La2Pd2Pt2AgGa3 in I212121, No. 24 | HSE (remark: doubtful: it includes the strain energy of another functional's geometry) | E_mix (ref. La2Pd4AgGa3 and La2Pt4AgGa3, both P-4m2) -4.333 meV/atom